heavily Ga-doped 4H-SiC (P6_3mc) with 2.08% substitution on the Si sublattice (1.0×10²¹ cm⁻³), neutral dopant in a periodic supercell, hexagonal site with 4 C neighbors, undoped r2SCAN lattice parameters, 3m site symmetry, without SOC
functional: HSE06 on r2SCAN geometries
remark: not checked against measurements; another form is close in energy, and other methods may prefer it
shift of the valence band edge on doping (aligned at the host's cores): 0.149 eV
spectral weight kept by the valence band edge: 91 %
share of the valence band edge on Ga: 2.9 %
shift of the conduction band edge on doping (aligned at the host's cores): 0.080 eV
spectral weight kept by the conduction band edge: 99 %
share of the conduction band edge on Ga: 0.7 %

F-substituted ZnO (P63mc, O-site dopant fraction 6.25%, dopant concentration 2.6×10²¹ cm⁻³), neutral dopants in a periodic supercell, undoped r2SCAN lattice parameters, without SOC
functional: LAK on r2SCAN geometries
remark: not checked against measurements
shift of the valence band edge on doping (aligned at the host's cores): -0.023 eV
spectral weight kept by the valence band edge: 83 %
share of the valence band edge on F: 0.1 %
shift of the conduction band edge on doping (aligned at the host's cores): -0.201 eV
spectral weight kept by the conduction band edge: 97 %
share of the conduction band edge on F: 1.6 %

SiGe (F-43m) with In on 6.25% of the Ge sites (1.5×10²¹ cm⁻³), ordered alloy, periodic array of neutral dopants, at the undoped r2SCAN lattice, no spin-orbit coupling
functional: r2SCAN
remark: not checked against measurements
shift of the valence band edge on doping (aligned at the host's cores): 0.257 eV
spectral weight kept by the valence band edge: 88 %
share of the valence band edge on In: 8.4 %
shift of the conduction band edge on doping (aligned at the host's cores): 0.110 eV
spectral weight kept by the conduction band edge: 97 %
share of the conduction band edge on In: 3.2 %

SnO2 (P42/mnm) with Ta on 6.25% of the Sn sites (1.7×10²¹ cm⁻³), periodic array of neutral dopants, at the undoped r2SCAN lattice, no spin-orbit coupling
functional: LAK on r2SCAN geometries
remark: not checked against measurements; dopant states pin the Fermi level, so the carrier count is an estimate
shift of the valence band edge on doping (aligned at the host's cores): -0.057 eV
spectral weight kept by the valence band edge: 99 %
share of the valence band edge on Ta: 0.0 %
shift of the conduction band edge on doping (aligned at the host's cores): 0.111 eV
spectral weight kept by the conduction band edge: 95 %
share of the conduction band edge on Ta: 1.9 %

lead-doped SiGe (F-43m) with a dopant concentration of 7.3×10²⁰ atoms/cm³ (3.12% of the silicon replaced), non-SOC calculation, ordered alloy host at its undoped r2SCAN lattice constants, periodic neutral impurity array
functional: HSE06 on r2SCAN geometries
remark: not checked against measurements
shift of the valence band edge on doping (aligned at the host's cores): 0.062 eV
spectral weight kept by the valence band edge: 95 %
share of the valence band edge on Pb: 3.9 %
shift of the conduction band edge on doping (aligned at the host's cores): -0.007 eV
spectral weight kept by the conduction band edge: 95 %
share of the conduction band edge on Pb: 2.1 %

InGaZnO4 (R3m) with Al on 4% of the In sites (4.9×10²⁰ cm⁻³), crystal with Ga and Zn in separate layers, periodic array of neutral dopants, at the undoped r2SCAN lattice, no spin-orbit coupling
functional: TASK on r2SCAN geometries
remark: not checked against measurements
shift of the valence band edge on doping (aligned at the host's cores): -0.002 eV
spectral weight kept by the valence band edge: 99 %
share of the valence band edge on Al: 0.0 %
shift of the conduction band edge on doping (aligned at the host's cores): 0.004 eV
spectral weight kept by the conduction band edge: 100 %
share of the conduction band edge on Al: 0.3 %

Ta-doped InGaZnO$_4$ (R3m, 25% of In sites substituted, 3.1×10²¹ cm⁻³), Ga/Zn layer-ordered crystal, periodic neutral dopants, pristine r2SCAN cell, no SOC
functional: r2SCAN
remark: not checked against measurements; its carriers are neither clearly free nor bound
shift of the valence band edge on doping (aligned at the host's cores): 0.043 eV
spectral weight kept by the valence band edge: 97 %
share of the valence band edge on Ta: 0.1 %
spin splitting of the valence band edge (minority minus majority): 0.001 eV
shift of the conduction band edge on doping (aligned at the host's cores): 0.047 eV
spectral weight kept by the conduction band edge: 93 %

Y-doped In$_2$O$_3$ (Ia-3, 9.5×10²⁰ cm⁻³, 3.12% of In sites substituted), ordered neutral dopants, site CN = 6 (O neighbors), undoped-host lattice (r2SCAN), site sym. 2, w/o SOC
functional: r2SCAN
remark: not checked against measurements; another form is close in energy, and other methods may prefer it
shift of the valence band edge on doping (aligned at the host's cores): -0.015 eV
spectral weight kept by the valence band edge: 97 %
share of the valence band edge on Y: 0.2 %
shift of the conduction band edge on doping (aligned at the host's cores): 0.099 eV
spectral weight kept by the conduction band edge: 96 %
share of the conduction band edge on Y: 0.7 %

tellurium-doped InAs (F-43m) with a dopant concentration of 5.6×10²⁰ atoms/cm³ (3.12% of the arsenic replaced), neutral dopants in a periodic supercell, lattice constants fixed at the undoped r2SCAN+rVV10 values, without SOC
functional: TASK on r2SCAN geometries
remark: not checked against measurements
shift of the valence band edge on doping (aligned at the host's cores): -0.055 eV
spectral weight kept by the valence band edge: 99 %
share of the valence band edge on Te: 2.4 %
shift of the conduction band edge on doping (aligned at the host's cores): -0.030 eV
spectral weight kept by the conduction band edge: 99 %
share of the conduction band edge on Te: 0.9 %

GaAs (F-43m) with 6.25% of the Ga atoms replaced by Cd (1.4×10²¹ cm⁻³), neutral dopants in a periodic supercell, undoped r2SCAN lattice parameters, without SOC
functional: TASK on r2SCAN geometries
remark: not checked against measurements
shift of the valence band edge on doping (aligned at the host's cores): 0.193 eV
spectral weight kept by the valence band edge: 92 %
share of the valence band edge on Cd: 4.4 %
shift of the conduction band edge on doping (aligned at the host's cores): 0.145 eV
spectral weight kept by the conduction band edge: 93 %
share of the conduction band edge on Cd: 0.9 %

3C-SiC (F-43m) with As on 3.7% of the Si sites (1.8×10²¹ cm⁻³), periodic array of neutral dopants, at the undoped r2SCAN lattice, no spin-orbit coupling
functional: LAK on r2SCAN geometries
remark: not checked against measurements
shift of the valence band edge on doping (aligned at the host's cores): -0.062 eV
spectral weight kept by the valence band edge: 99 %
share of the valence band edge on As: 0.6 %
shift of the conduction band edge on doping (aligned at the host's cores): -0.114 eV
spectral weight kept by the conduction band edge: 100 %
share of the conduction band edge on As: 4.8 %

Ge (Fd-3m) with Te on 1.56% of the Ge sites (6.8×10²⁰ cm⁻³), periodic array of neutral dopants, at the undoped r2SCAN lattice, no spin-orbit coupling, conduction band edge taken at L
functional: TASK on r2SCAN geometries
remark: not checked against measurements
shift of the valence band edge on doping (aligned at the host's cores): -0.109 eV
spectral weight kept by the valence band edge: 98 %
share of the valence band edge on Te: 2.4 %
shift of the conduction band edge on doping (aligned at the host's cores): -0.134 eV
spectral weight kept by the conduction band edge: 93 %
share of the conduction band edge on Te: 2.7 %

GaAs (F-43m) with 6.25% of the As atoms replaced by S (1.4×10²¹ cm⁻³), neutral dopants in a periodic supercell, undoped r2SCAN lattice parameters, without SOC
functional: HSE06 on r2SCAN geometries
remark: not checked against measurements
shift of the valence band edge on doping (aligned at the host's cores): -0.139 eV
spectral weight kept by the valence band edge: 95 %
share of the valence band edge on S: 2.5 %
shift of the conduction band edge on doping (aligned at the host's cores): -0.269 eV
spectral weight kept by the conduction band edge: 93 %
share of the conduction band edge on S: 4.4 %

heavily doped Ge (Fd-3m) with Tl substituting for 1.56% of the host atoms (6.8×10²⁰ cm⁻³), periodic charge-neutral doping, pristine r2SCAN lattice constants, SOC not included, using the L-valley conduction band edge
functional: TASK on r2SCAN geometries
remark: not checked against measurements
shift of the valence band edge on doping (aligned at the host's cores): 0.177 eV
spectral weight kept by the valence band edge: 91 %
share of the valence band edge on Tl: 4.5 %
shift of the conduction band edge on doping (aligned at the host's cores): 0.055 eV
spectral weight kept by the conduction band edge: 96 %
share of the conduction band edge on Tl: 0.9 %

germanium-doped InAs (F-43m) with a dopant concentration of 2.8×10²⁰ atoms/cm³ (1.56% of the indium replaced), neutral dopants in a periodic supercell, lattice constants fixed at the undoped r2SCAN+rVV10 values, without SOC
functional: r2SCAN
remark: not checked against measurements
shift of the valence band edge on doping (aligned at the host's cores): -0.019 eV
spectral weight kept by the valence band edge: 99 %
share of the valence band edge on Ge: 0.1 %
shift of the conduction band edge on doping (aligned at the host's cores): -0.095 eV
spectral weight kept by the conduction band edge: 93 %
share of the conduction band edge on Ge: 2.4 %

2H-WSe$_2$ (P63/mmc) substitutionally doped with vanadium to 5.0×10²⁰ cm⁻³ (3.12% of the tungsten sites), layered bulk, periodic dopants (q = 0), undoped r2SCAN+rVV10 cell, w/o SOC
functional: TASK on r2SCAN+rVV10 geometries
remark: not checked against measurements
shift of the valence band edge on doping (aligned at the host's cores): 0.077 eV
spectral weight kept by the valence band edge: 95 %
share of the valence band edge on V: 7.8 %
shift of the conduction band edge on doping (aligned at the host's cores): 0.023 eV
spectral weight kept by the conduction band edge: 99 %
share of the conduction band edge on V: 4.5 %

SnO2 (P42/mnm) with Zr on 2.08% of the Sn sites (5.7×10²⁰ cm⁻³), periodic array of neutral dopants, at the undoped r2SCAN lattice, no spin-orbit coupling
functional: LAK on r2SCAN geometries
remark: not checked against measurements
shift of the valence band edge on doping (aligned at the host's cores): -0.002 eV
spectral weight kept by the valence band edge: 100 %
share of the valence band edge on Zr: 0.0 %
shift of the conduction band edge on doping (aligned at the host's cores): 0.087 eV
spectral weight kept by the conduction band edge: 97 %
share of the conduction band edge on Zr: 0.3 %

InP (F-43m) with Si on 1.56% of the In sites (3.1×10²⁰ cm⁻³), periodic array of neutral dopants, at the undoped r2SCAN+rVV10 lattice, no spin-orbit coupling
functional: TASK on r2SCAN geometries
remark: not checked against measurements
shift of the valence band edge on doping (aligned at the host's cores): -0.026 eV
spectral weight kept by the valence band edge: 97 %
share of the valence band edge on Si: 0.1 %
shift of the conduction band edge on doping (aligned at the host's cores): -0.097 eV
spectral weight kept by the conduction band edge: 90 %
share of the conduction band edge on Si: 2.6 %

3C-SiC (F-43m) with Te on 3.7% of the Si sites (1.8×10²¹ cm⁻³), periodic array of neutral dopants, at the undoped r2SCAN lattice, site symmetry -43m, no spin-orbit coupling
functional: HSE06 on r2SCAN geometries
remark: not checked against measurements; another form is close in energy, and other methods may prefer it
shift of the valence band edge on doping (aligned at the host's cores): -0.112 eV
spectral weight kept by the valence band edge: 98 %
share of the valence band edge on Te: 1.0 %
shift of the conduction band edge on doping (aligned at the host's cores): -0.313 eV
spectral weight kept by the conduction band edge: 98 %
share of the conduction band edge on Te: 13 %

GaAs (F-43m) with Bi on 3.12% of the As sites (6.9×10²⁰ cm⁻³), periodic array of neutral dopants, at the undoped r2SCAN lattice, no spin-orbit coupling
functional: r2SCAN
remark: not checked against measurements
shift of the valence band edge on doping (aligned at the host's cores): 0.081 eV
spectral weight kept by the valence band edge: 95 %
share of the valence band edge on Bi: 6.7 %
shift of the conduction band edge on doping (aligned at the host's cores): 0.014 eV
spectral weight kept by the conduction band edge: 95 %
share of the conduction band edge on Bi: 0.7 %

Ti-doped In$_2$O$_3$ (Ia-3, 6.25% of In sites substituted, 1.9×10²¹ cm⁻³), ordered neutral dopants, site CN = 6 (O neighbors), undoped-host lattice (r2SCAN), site sym. 2, w/o SOC
functional: HSE06 on r2SCAN geometries
remark: not checked against measurements; another form is close in energy, and other methods may prefer it
shift of the valence band edge on doping (aligned at the host's cores): -0.064 eV
spectral weight kept by the valence band edge: 86 %
share of the valence band edge on Ti: 0.1 %
shift of the conduction band edge on doping (aligned at the host's cores): -0.062 eV
spectral weight kept by the conduction band edge: 96 %
share of the conduction band edge on Ti: 1.0 %

3C-SiC (F-43m) with Sn on 6.25% of the Si sites (3.0×10²¹ cm⁻³), periodic array of neutral dopants, at the undoped r2SCAN lattice, no spin-orbit coupling
functional: r2SCAN
remark: not checked against measurements
shift of the valence band edge on doping (aligned at the host's cores): 0.016 eV
spectral weight kept by the valence band edge: 90 %
share of the valence band edge on Sn: 4.8 %
shift of the conduction band edge on doping (aligned at the host's cores): 0.027 eV
spectral weight kept by the conduction band edge: 95 %
share of the conduction band edge on Sn: 8.0 %

heavily In-doped Si$_3$Ge (P-4m2) with 6.25% substitution on the Ge sublattice (7.5×10²⁰ cm⁻³), non-SOC calculation, ordered alloy host at its undoped r2SCAN lattice constants, periodic neutral impurity array
functional: LAK on r2SCAN geometries
remark: not checked against measurements
shift of the valence band edge on doping (aligned at the host's cores): 0.172 eV
spectral weight kept by the valence band edge: 89 %
share of the valence band edge on In: 6.6 %
shift of the conduction band edge on doping (aligned at the host's cores): 0.061 eV
spectral weight kept by the conduction band edge: 97 %
share of the conduction band edge on In: 2.5 %

Sc-doped InGaZnO$_4$ (R3m, 25% of Ga sites substituted, 3.1×10²¹ cm⁻³), Ga/Zn layer-ordered crystal, periodic neutral dopants, pristine r2SCAN cell, no SOC
functional: TASK on r2SCAN geometries
remark: not checked against measurements
shift of the valence band edge on doping (aligned at the host's cores): -0.007 eV
spectral weight kept by the valence band edge: 98 %
share of the valence band edge on Sc: 0.5 %
shift of the conduction band edge on doping (aligned at the host's cores): 0.264 eV
spectral weight kept by the conduction band edge: 93 %
share of the conduction band edge on Sc: 1.3 %

heavily Be-doped GaN (P6₃mc) at a doping level of 9.2×10²⁰ cm⁻³ (2.08% of Ga replaced), neutral dopants in a periodic supercell, undoped r2SCAN lattice parameters, without SOC
functional: TASK on r2SCAN geometries
remark: not checked against measurements
shift of the valence band edge on doping (aligned at the host's cores): 0.061 eV
spectral weight kept by the valence band edge: 97 %
share of the valence band edge on Be: 0.3 %
shift of the conduction band edge on doping (aligned at the host's cores): 0.068 eV
spectral weight kept by the conduction band edge: 100 %
share of the conduction band edge on Be: 0.3 %

GaAs (F-43m) with 6.25% of the Ga atoms replaced by Ge (1.4×10²¹ cm⁻³), neutral dopants in a periodic supercell, undoped r2SCAN lattice parameters, without SOC
functional: LAK on r2SCAN geometries
remark: not checked against measurements
shift of the valence band edge on doping (aligned at the host's cores): -0.064 eV
spectral weight kept by the valence band edge: 99 %
share of the valence band edge on Ge: 1.2 %
shift of the conduction band edge on doping (aligned at the host's cores): -0.299 eV
spectral weight kept by the conduction band edge: 82 %
share of the conduction band edge on Ge: 10 %

R3m InGaZnO$_4$ with Lu substituted for 6.25% of the Zn atoms (7.7×10²⁰ cm⁻³), Ga/Zn layer-ordered crystal, periodic neutral dopants, pristine r2SCAN cell, no SOC
functional: r2SCAN
remark: not checked against measurements
shift of the valence band edge on doping (aligned at the host's cores): -0.076 eV
spectral weight kept by the valence band edge: 86 %
share of the valence band edge on Lu: 0.3 %
shift of the conduction band edge on doping (aligned at the host's cores): -0.005 eV
spectral weight kept by the conduction band edge: 99 %
share of the conduction band edge on Lu: 0.8 %

ZnO (P63mc) with Nb on 2.78% of the Zn sites (1.2×10²¹ cm⁻³), periodic array of neutral dopants, at the undoped r2SCAN lattice, site symmetry m, no spin-orbit coupling
functional: HSE06 on r2SCAN geometries
remark: not checked against measurements; another form is close in energy, and other methods may prefer it
shift of the valence band edge on doping (aligned at the host's cores): -0.042 eV
spectral weight kept by the valence band edge: 88 %
share of the valence band edge on Nb: 0.1 %
spin splitting of the valence band edge (minority minus majority): 0.018 eV
shift of the conduction band edge on doping (aligned at the host's cores): -0.115 eV
spectral weight kept by the conduction band edge: 97 %

tetragonal SnO$_2$ (P42/mnm) doped with 5.7×10²⁰ cm⁻³ Cl (1.04% of the O sites), periodic impurities in the neutral charge state, lattice vectors from r2SCAN before doping, defect point group C$_{2v}$, SOC off
functional: r2SCAN
remark: not checked against measurements; another form is close in energy, and other methods may prefer it
shift of the valence band edge on doping (aligned at the host's cores): -0.014 eV
spectral weight kept by the valence band edge: 97 %
share of the valence band edge on Cl: 0.3 %
shift of the conduction band edge on doping (aligned at the host's cores): -0.017 eV
spectral weight kept by the conduction band edge: 99 %
share of the conduction band edge on Cl: 0.5 %

heavily Sn-doped ZnO (P6₃mc) at a doping level of 8.8×10²⁰ cm⁻³ (2.08% of Zn replaced), neutral dopants in a periodic supercell, undoped r2SCAN lattice parameters, without SOC
functional: HSE06 on r2SCAN geometries
remark: not checked against measurements
shift of the valence band edge on doping (aligned at the host's cores): -0.020 eV
spectral weight kept by the valence band edge: 96 %
share of the valence band edge on Sn: 0.1 %

Pb-substituted Ge (Fd-3m, dopant site fraction 3.12%, dopant density 1.4×10²¹ cm⁻³), periodic array of neutral dopants, at the undoped r2SCAN lattice, no spin-orbit coupling, conduction band edge taken at L
functional: r2SCAN
remark: not checked against measurements
shift of the valence band edge on doping (aligned at the host's cores): 0.079 eV
spectral weight kept by the valence band edge: 96 %
share of the valence band edge on Pb: 5.0 %
shift of the conduction band edge on doping (aligned at the host's cores): 0.006 eV
spectral weight kept by the conduction band edge: 96 %
share of the conduction band edge on Pb: 3.0 %

Zr-doped In$_2$O$_3$ (Ia-3, 6.25% of In sites substituted, 1.9×10²¹ cm⁻³), ordered neutral dopants, site CN = 6 (O neighbors), undoped-host lattice (r2SCAN), site sym. 2, w/o SOC
functional: TASK on r2SCAN geometries
remark: not checked against measurements; another form is close in energy, and other methods may prefer it
shift of the valence band edge on doping (aligned at the host's cores): -0.114 eV
spectral weight kept by the valence band edge: 91 %
share of the valence band edge on Zr: 0.2 %
shift of the conduction band edge on doping (aligned at the host's cores): 0.050 eV
spectral weight kept by the conduction band edge: 95 %
share of the conduction band edge on Zr: 1.0 %